Calculated properties

Task: estimate the r2SCAN+rVV10 result for amorphous Si19.3Al14.4Ca10.1O28.1N28.1 (remark: a learned potential made the glass).
Answer: dens. 2.96 g cm⁻³